DFT results

compound & case & theory & remark & result \\
\hline
amorphous WO3 with 4.1 OH per nm² (a model of tungsten's native oxide), carrying the product of O-H* + Mo(MeCp)(CO)2(NO) → O-Mo(CO)2(NO)* + MeCpH & reaction Mo(CO)2(NO)* + H2 → MoH(CO)2(NO)* + H* (with that H on an atom that held the fragment), supercell area of 1.46 nm² & r2SCAN+rVV10 & not checked against measurements; a lower path may exist; one patch of a glass that a learned potential made; the path was followed in a higher electronic state; the precursor's own reaction is doubtful & transition-state energy (relative to the separated reactants) 1.23 eV \\
GaN(0001) with 0.75 ML OH + 0.25 ML H$_{2}$O on the surface Ga atoms & reaction O-H* + MoF6 → O-MoF5* + HF, supercell area of 1.05 nm² & optB88-vdW//r2SCAN+rVV10 & r2SCAN+rVV10 missed its lab check on barriers; a higher saddle may lie on the way; includes a surface proton's move; the polar slab has an unscreened field; the slab has a lower form & activation barrier (from the adsorbed state) 0.53 eV \\
OH-terminated amorphous SiO$_{2}$ (4.1 OH nm⁻²) & reaction O-H* + Y(MeCp)3 → O-Y(MeCp)2* + MeCpH (Y(MeCp)3 = tris(methylcyclopentadienyl)yttrium) at a full inhibitor layer of (dimethylamino)trimethylsilane (bound by SiMe3(NMe2) + H* → SiC3H9* + C2H7N; 2.8 per nm²), less one molecule per cell,, cell footprint 1.45 nm², gas pressure set to 10 Pa & transition-state theory on ωB97M-V//r2SCAN+rVV10 & not checked against measurements; one patch of a glass that a learned potential made; the slab has a lower form; with estimated vibrations & Arrhenius activation energy of the reaction from the adsorbed state (250 °C) 0.82 eV; log10 of the rate constant of the reaction from the adsorbed state in s⁻¹ (250 °C) 3.2; log10 of the reverse rate constant in s⁻¹ (250 °C) 5.0; log10 of the reaction probability per collision (250 °C) -5.7 \\
hydroxylated m-ZrO$_{2}$($\bar{1}$11) slab carrying 4.5 bridging OH per nm² & reaction O-H* + MoO2Cl2 → O-MoO2Cl* + HCl at a full inhibitor layer of butanethiol (bound by BuSH + OH* → C4H9S* + H2O; 3.0 per nm²), supercell area of 1.33 nm² & optB88-vdW//r2SCAN+rVV10 & not checked against measurements; from a constrained structure, not a true saddle; the products lie above the transition state & transition-state energy (relative to the separated reactants) -0.90 eV; shift of the transition-state energy by the inhibitor (inhibited less uninhibited surface, each at its best site) 0.97 eV \\
OH-terminated 4H-SiC(0001) (one OH per surface Si atom) & reaction O-H* + Hf(OtBu)4 → O-Hf(OtBu)3* + tBuOH (Hf(OtBu)4 = tetrakis(tert-butoxo)hafnium), cell footprint 1.80 nm², gas pressure set to 10 Pa & transition-state theory on HSE06-D3(BJ)//r2SCAN+rVV10 & r2SCAN+rVV10 missed its lab check on sticking probabilities; on the hexagonally stacked one of this polytype's two terraces & Arrhenius activation energy of the reaction from the adsorbed state (250 °C) 0.53 eV; log10 of the rate constant of the reaction from the adsorbed state in s⁻¹ (250 °C) 3.2; log10 of the reverse rate constant in s⁻¹ (250 °C) 3.4; log10 of the reaction probability per collision (250 °C) -8.6 \\
bare TiN(100) slab & reaction Ru(EtCp)(NC4H4) → C11H12NRu* + H* (by C-H scission, on the surface's metal atoms; Ru(EtCp)(NC4H4) = (ethylcyclopentadienyl)(pyrrolyl)ruthenium) at a full inhibitor layer of bis(dimethylamino)dimethylsilane (bound by SiMe2(NMe2)2 → SiC4H12N* + C2H6N*; 1.1 per nm²), supercell area of 1.78 nm² & optB88-vdW//r2SCAN+rVV10 & not checked against measurements; an unconfirmed saddle; its electronic state is in doubt & activation barrier (from the adsorbed state) 1.79 eV \\
bare (110) face of tungsten & reaction [C6H5N]H* + MoOCl4 → [C6H5N]MoCl4(OH)* at a full inhibitor layer of aniline (bound by aniline → C6H6N* + ½ H2; 2.7 per nm²), supercell area of 1.48 nm² & rev-vdW-DF2//r2SCAN+rVV10 & not checked against measurements & transition-state energy (relative to the separated reactants) -1.82 eV; activation barrier (from the adsorbed state) 0.98 eV; reaction energy (from the separated reactants to the adsorbed products) -2.10 eV \\
Si(100)-(2×1) with H-Si-Si-H dimers versus OH-terminated amorphous SiO$_{2}$ (4.1 groups/nm²) & initial uptake of bis(2,4-dimethylpentadienyl)ruthenium with no inhibitor, precursor supplied at 10 Pa & transition-state theory on optB88-vdW//r2SCAN+rVV10 (no better than guessing on published processes) & r2SCAN+rVV10 missed its lab check on sticking probabilities; first steps on ideal surfaces, not a film's selectivity; one patch of a glass that a learned potential made; the limits are for a further step that takes 1 s or no time; the slab has a lower form; this approach missed its lab check on selectivity; uptake on H-terminated Si may be too low; uptake on SiO2 is rough & lower limit of log10 of the uptake rate on H-terminated Si over that on SiO2 (150 °C) -9.5; upper limit of log10 of the uptake rate on H-terminated Si over that on SiO2 (150 °C) -3.5 \\